Calculated properties

Calculations on a 2D sheet of Mo2S3Se (P2/m, #10) (1L) with DFT-LDA (remark: doubtful) yield a hole mass (harmonic mean over directions) of 0.598 m_e.

With revTPSS, we obtain for Sc2In2AlGa3O12 (R3, #146) a hole mass (harmonic mean over directions) of 4.535 m_e.

With PBE+D3(BJ), we obtain for 2H-PbI2 (P-3m1) a hole mass (harmonic mean over directions) of 0.685 m_e.

Calculations on a 2D sheet of Sn2S3Se (Cm, #8) (2 ML) with GLLB-SC yield a hole mass (harmonic mean over directions) of 0.469 m_e.

With GLLB-SC, we obtain for a 2D sheet of HfSSe (C2/m, #12) (3 ML) a hole mass (harmonic mean over directions) of 0.226 m_e.

Calculations on LiAgCl2 (Pmmn, #59) with DFT (PBE) yield a hole mass (harmonic mean over directions) of 1.078 m_e.

Calculations on In4Al2Se3S3 (Cm) with r2SCAN+D3(BJ) yield a hole mass (harmonic mean over directions) of 1.029 m_e.

With r2SCAN+rVV10, we obtain for Sn4Si3GeO16 (Immm, #71) a hole mass (harmonic mean over directions) of 1.358 m_e and an energy of mixing from SnGeO4 and SnSiO4 in the Cmmm structure of 2.788 meV/atom.

With GLLB-SC, we obtain for a sheet of SnSSe (Pm) (2 layers) a hole mass (harmonic mean over directions) of 0.377 m_e.

Calculations on VCoSi (F-43m, #216) with DFT (PBEsol) yield a hole mass (harmonic mean over directions) of 0.689 m_e.

Calculations on a 2D sheet of In2TeSe (Pmn21, #31) (1L) with DFT-LDA (remark: doubtful) yield a hole mass (harmonic mean over directions) of 4.112 m_e.

Calculations on GaAlIn2O6 (Pm, #6) with DFT (PBEsol) yield a hole mass (harmonic mean over directions) of 1.520 m_e and an energy of mixing from GaAl3O6 and GaIn3O6 in the Pm structure of 88.07 meV/atom.

Calculations on PbCdTeSO6 (Pm, #6) with DFT (PBEsol) yield a hole mass (harmonic mean over directions) of 1.241 m_e.

Calculations on a 2D sheet of 3R-gallium(II) selenide (2 ML) with rev-vdW-DF2 yield a hole mass (harmonic mean over directions) of 2.044 m_e.

With DFT (PBEsol), we obtain for KNa4CuSb2 (R-3m, #166) a hole mass (harmonic mean over directions) of 0.380 m_e, a highest zone-centre vibration of the computed cell of 256.1 cm⁻¹ and an energy of mixing from K5CuSb2 and Na5CuSb2 in the R-3m structure of -9.266 meV/atom.

Calculations on Y2ScAlN4 (Cm, #8) with DFT (PBE) yield a hole mass (harmonic mean over directions) of 0.676 m_e, a shear modulus (Hill average) of 46.49 GPa, a Young's modulus (Hill average) of 122.4 GPa, a highest zone-centre vibration of the computed cell of 677.0 cm⁻¹, a Poisson's ratio (Hill average) of 0.317 and a longitudinal speed of sound in a polycrystal of 6.447 km/s.